DFT results

- Ba₂O₆SnTi [P4/mmm, no. 123], under +3.6% shear between [001] and [110]: PBEsol+U (remark: doubtful) mh* (harmonic average over directions) 1.099 mₑ
- Ba2AsBr [R-3m]: PBEsol+D3(BJ) lowest ω_opt(Γ) (< 0 if imaginary) 84.61 cm⁻¹
- LiZrRhSi [F-43m]: WC calculated Eg^dir 1.921 eV
- C₆HfMo₂Ti₄Zr [Pm, no. 6]: HSE06 formation energy per atom -0.6 eV per atom
- perfluoronaphthalene (C₁₀F₈): r2SCAN+D3(BJ) c-axis length 8.741 Å, ρ 2.084 g/cm³, mean nearest-neighbour (NN) spacing 1.339 Å, shortest bond length from C to its first coordination sphere 1.325 Å, maximum first-shell C–neighbour separation r_max 1.436 Å
- ordered W₀.₅Mo₀.₅O₃, 2D slab, both in-plane lattice constants changed by +0.8%: TASK (remark: doubtful) E_vac − E_CBM 6.5 eV
- AuInNiPd [Pmmm, no. 47]: PBEsol incompressibility 169 GPa
- MoSb₂Ti₆ [P6̄2m, no. 189]: PET-OMat-S (machine-learned potential) volume 18 Å^3/atom
- orthorhombic CaO₃Zr, ε_[010] = +0.8%, uniaxial: PET-OMAD-S (machine-learned potential) strain energy 0.593 meV/atom, applied uniaxial stress (σ > 0 for tension) 1.861 GPa
- MgScAl6 [P4/mmm], -1% biaxial strain in the (001) plane: r2SCAN (remark: doubtful: the k-mesh, or the interpolation on it, may be too coarse) c-axis length 4.113 Å, shortest bond length from Mg to its first coordination sphere 2.868 Å, maximum first-shell Mg–neighbour separation r_max 2.882 Å
- P₂Sc₄Se₃ [C2/m, no. 12]: PBE0 calculated energy band gap 1.7 eV
- Cs2TlAlCl6 [P4/mmm]: r2SCAN ρ 3.624 g/cm³, mean nearest-neighbour (NN) spacing 2.763 Å, lattice parameter a 5.557 Å, c-axis length 10.53 Å, mean Al-site bond distance (CN = 6) 2.559 Å